1. hydroxylated (0001) surface of α-Al₂O₃ with a bridging OH density of 15.3 nm⁻², Ga atom (in C2H6Ga; bonded to 2 C, and to 2 O of the surface) of the adsorbed product of the step O-H* + GaMe3 → O-GaMe2* + CH4, surface concentration Γ = 0.73 nm⁻²: HSE06 ΔSCF on r²SCAN+rVV10 geometries (remark: not checked against measurements; the product may have lower forms) XPS shift ΔEB of Ga 2p3/2 relative to Ga with 3 C neighbours in trimethylgallium vapour -1.82 eV
2. Rh(111)/Mo(110)/Rh(111) heterostructure (fcc/bcc/fcc, 7 atomic planes of Mo), bottom layer first, near-coincidence cell with 6, 5 and 6 surface unit cells, strain no more than 3%, twist angles between neighbouring crystals' close-packed directions θ1 = 19°, θ2 = 19°, leads mutually twinned: r²SCAN + Landauer transport (remark: this method missed its lab check on sharp joins of pure metals; an idealized interface; it has moments that may be an artifact) area-specific resistance 1.92 fΩ m², ⟨R⟩, average electron reflection probability 81.1 %, Landauer conductance per unit cross-sectional area 0.4231 ×10¹⁵ S/m²
3. B-substituted wurtzite AlN (4.17% cation-site substitution), (0001) film, equibiaxial strain +1%, one SQS realization (Al₄₆B₂N₄₈), lowest unconstrained path found for polarization switching in 48 f.u.: r²SCAN+rVV10 (remark: not checked against measurements) ferroelectric switching energy barrier 83.4 meV per formula unit
4. amorphous InGaZnO₄, O atom (bonded to 1 In, 1 Ga and 2 Zn; 2.53 Å from the defect) at interstitial H (charge -1; as H on metal; nearest metals In at 1.8 Å, In at 2.0 Å, Ga at 2.7 Å, Zn at 2.7 Å and Zn at 3.0 Å): HSE06 on r²SCAN geometries (remark: such values missed their lab check; a learned potential made the glass; usually not the lowest form at this charge; includes a lasting rearrangement of the glass) ¹⁷O quadrupole coupling C_Q (eQV_zz/h) -2.46 MHz
5. dimerized Si(100)-(2×1) surface saturated with one H atom per dimer atom, reaction Si-H* + Si2Cl6 → Si-Si(SiCl3)Cl2* + HCl, simulation cell cross-section 1.18 nm²: optB88-vdW//r²SCAN+rVV10 (remark: r2SCAN+rVV10 missed its lab check on barriers) energy barrier with respect to the adsorbed state 1.79 eV, ETS relative to the separated reactants 1.14 eV
6. RuO₄ on fluorinated wurtzite ZnO(10-10) with 11.9 F/nm², molecular adsorbate, areal density 0.75 nm⁻²: rev-vdW-DF2//r²SCAN+rVV10 (remark: not checked against measurements; the surface is metastable, as it has a lower form) ΔE_ads (negative means binding) -0.22 eV
7. amorphous SiO2 of ordinary density, built by bond switching, one CH4 molecule, at one cell's bottleneck, in a ring of 8 Si and 8 O atoms, centred 2.13 Å from the nearest atom of the undisturbed glass, closest contact H to O 2.18 Å: rev-vdW-DF2 on r²SCAN+rVV10 geometries (remark: not checked against measurements; the glass is a bond-switching model) bottleneck energy of the easiest permeation path through the glass, relative to the permeant in vacuum 1.44 eV, ETS − E_min for diffusion (TS: highest point of the easiest path through the glass, min: lowest-energy site) 1.71 eV
8. gaseous SnCl(OH)2, name: chlorodihydroxotin: ωB97M-V without VV10//ωB97X-D3(BJ) (remark: not checked against measurements) static isotropic electronic polarizability α_iso 9.69 Å³
9. CHOH adsorbed on Ru(0001) precovered with 1.9 (EtCp) per nm², 1.59 nm² cell: rev-vdW-DF2 (remark: this method missed its lab check on clean surfaces; an adsorbed state may be short-lived; the clean surface's cell may differ in width) shift in adsorption energy vs. the clean surface (positive if weaker) 0.10 eV
10. reaction Ir(EtCp)(chd)(g) + 69/4 O2(g) → Ir(s) + 13 CO2(g) + 17/2 H2O(g), chd: 1,3-cyclohexadiene: rev-vdW-DF2 (remark: this method missed its lab check, putting depositions too far uphill) reaction energy from total electronic energies -72.08 eV, Gibbs reaction energy at 200 °C, all gases at 1 bar each -73.65 eV, Gibbs reaction energy at 300 °C, all gases at 1 bar each -74.07 eV, Gibbs reaction energy at 400 °C, all gases at 1 bar each -74.49 eV
11. SiO₂/Si(001) (model 4), Si dangling bond (backed by three Si, a centre of the Pb family) near the interface, in the silicon, 1.3 Å away from interface 1: TASK (remark: one site in one model; the same calculation in HSE06 failed its lab check) Et − Ev (0/-1), Si 0.80 eV
12. bare Pt(111), reaction [C2H4O]H* + MoO2Cl2 → [C2H4O]MoO2Cl* + HCl at a full inhibitor layer of ethanol (bound by EtOH → C2H5O* + ½ H2; 4.2 per nm²), less one molecule per cell,, 1.67 nm² cell, gas at 10 Pa: transition-state theory on optB88-vdW//r²SCAN+rVV10 (remark: not checked against measurements; a higher saddle may lie on the way; a lower path may exist; an unconfirmed saddle; with estimated vibrations) Arrhenius parameter Ea for the rate constant from the adsorbed state at 400 °C 1.01 eV, log10 of the first-order rate constant for reaction of the adsorbed species, in s⁻¹, at 400 °C 5.7, log10 kr (reverse reaction, kr in s⁻¹) at 400 °C 9.8, log10 of the reactive sticking probability at 400 °C -4.9
13. bare W(110), reaction Zr(NMe2)4 → Zr(NMe2)3* + NMe2* (Zr(NMe2)4 = tetrakis(dimethylamido)zirconium) at a full inhibitor layer of bis(dimethylamino)dimethylsilane (bound by SiMe2(NMe2)2 → SiC4H12N* + C2H6N*; 1.3 per nm²), 1.48 nm² cell, gas at 10 Pa: transition-state theory on r²SCAN+rVV10 (remark: not checked against measurements; a product has no bond to the surface, and might desorb; includes a rearrangement of the surface; the inhibitors move aside, over an unknown barrier; with estimated vibrations) log10 of the net rate per site in s⁻¹ at 150 °C, for this reaction in the absence of competing ones -18.4, log10 of the net rate per site in s⁻¹ at 250 °C, for this reaction in the absence of competing ones -16.2, log10 of the net rate per site in s⁻¹ at 350 °C, for this reaction in the absence of competing ones -14.7
14. H₃PO₄-assisted hydrolysis of the Si–O bond in Si(OSiH₃)₂(CH₃)-OSiH₃ (a low-k organosilicate cluster model) in aqueous solution, 3 additional explicit water molecules, 1 M etchant, associative mechanism: LC-ωPBE-D3(BJ)/SMD//B3LYP-D4 (remark: this method missed its lab check) G_rel of the reactant complex (RC) at 25 °C, with the infinitely separated reactants set to zero 24.7 kJ mol⁻¹, free energy ΔG of the reaction intermediate referenced to infinitely separated reactants (adduct, 25 °C) 101.0 kJ mol⁻¹, Gibbs energy change from the separated reactants to transition state 2 (Si–O bond scission accompanied by 2 hydrogen transfers) at 25 °C 101.6 kJ mol⁻¹, Gibbs free energy change from the separated reactants to the product complex at 25 °C 33.9 kJ mol⁻¹
15. amorphous In-Ga-Zn oxide (In:Ga:Zn = 4:2:3), In atom (bonded to 6 O; 2.63 Å from the defect) at interstitial H (charge +1; as a hydroxyl; nearest metals Zn at 2.4 Å, In at 2.5 Å, Zn at 2.5 Å, In at 2.6 Å and In at 2.6 Å): r2SCAN (remark: such values missed their lab check, which had only other elements; a learned potential made the glass) ¹¹⁵In C_Q -137 MHz, asymmetry parameter η of the electric field gradient tensor 0.66
16. 3C-SiC (F-43m), La on Si's site, neutral, 1 unpaired electron, 1e20 defects/cm³: r²SCAN + T-matrix and Boltzmann transport (remark: this method missed its lab check; leaves out scattering by the defect's spin or reorientation) average phonon-defect scattering rate at 2 THz 28 ns⁻¹, average phonon-defect scattering rate at 3 THz 110 ns⁻¹, average phonon-defect scattering rate at 4 THz 170 ns⁻¹, average phonon-defect scattering rate at 6 THz 65 ns⁻¹, average phonon-defect scattering rate at 8 THz 110 ns⁻¹, average phonon-defect scattering rate at 12 THz 88 ns⁻¹
17. Σ25(710)[001] symmetric tilt GB in bcc Mo: RPBE (remark: not checked against measurements) separation energy 4.44 J/m^2
18. vacuum-separated Hf₀.₅Zr₀.₅O₂ (101) slab containing 12 cation planes and constructed from the non-centrosymmetric orthorhombic structure (space group Pca2_1), 1 O²⁻ per 74 Å² in excess on the positive surface with an equal deficit on the negative surface, 1×2 cell, Hf and Zr occupying alternate planes, polar along c: PBEsol on r²SCAN+rVV10 geometries (remark: not checked against measurements) γ_surf (mean of both faces) 1.70 J/m^2, energy above the bulk monoclinic (P21/c) polymorph 381.2 meV per cation, bulk energy difference ΔE, parent phase minus monoclinic (P21/c) phase 55.2 meV per cation, energy change relative to the bare film per pair of surface charges added (negative = favorable) -2.230 eV, electron potential energy in vacuum outside the positive polar surface minus that outside the negative one 0.85 eV
19. the Al adatom on Al/Ru-terminated Os2Al3-type Ru2Al3(110), ideal cut: RPBE + transition-state theory with r²SCAN vibrations (remark: the same calculation in r2SCAN missed its lab check on pure metals' adatoms; this ideal face wouldn't be stable in equilibrium; uses lower magnetic states in which it wasn't relaxed) log₁₀(D∥ / cm² s⁻¹) of the defect at 300 °C, parallel to [-110] -10.6
20. the transition state in the aqueous cleavage of the Si-N bond of Si(CH3)3-NHSiH3 (a cluster model of SiCN) by F⁻, 3 further explicit waters, etchant at 1 mol/L, direct path with no adduct; at this point: Si-F forms, Si-N breaks and H transfer: ωB97M-V/SMD//B3LYP-D4 Si(central)–N(leaving) Wiberg index 0.44, IAO charge on the central Si atom 1.52 e, charge of the departing N atom in the intrinsic atomic orbital basis -1.05 e, bond order (Wiberg) of the nascent Si–F bond 0.35
21. an intermediate of the gas-phase oxidative addition RhCl(CO) + SiH2Cl2 → RhH(SiHCl2)Cl(CO), triplet, with both the old and the new bonds: PBE0-D3(BJ)//ωB97X-D3(BJ) (remark: not checked against measurements) ΔH(298 K) relative to separated reactants -49.6 kJ mol⁻¹
22. gas-phase reaction BiH2(nPr) → BiH2 + nPr: PBE0-D3(BJ) (remark: not checked against measurements) bond dissociation enthalpy (BDE) at 298 K 189.4 kJ mol⁻¹, reaction entropy ΔSr (298 K, 1 bar) 175 J/(mol K)
23. zinc blende gallium arsenide (F-43m), hydrogen–vacancy defect pair (Hᵢ–V(As)), charge -1, spin 1/2, about C1 symmetry, nucleus: As with 4 Ga at 2.44 to 2.48 Å, 2.48 Å from the atom with the most spin: HSE06 (remark: this charge is never the stable one) quadrupole coupling constant e²qQ/h of ⁷⁵As 20.1 MHz, ηQ 0.88, site spin magnetisation (Voronoi-cell integration) 0.058 electrons, Ns↑ − Ns↓ in the atom's PAW sphere 0.006 electrons, net p-electron spin within the atom's projector augmented-wave sphere 0.022 electrons, integrated d spin density inside the atomic PAW sphere 0.002 electrons
24. gas-phase DEA reaction RuO₃F₂ + e⁻ → RuO₃F + F⁻: PBE0-D3(BJ)//ωB97X-D3(BJ) (remark: not checked against measurements; the double hybrid and the other functionals disagree) 0 K thermochemical limit for the reaction -1.52 eV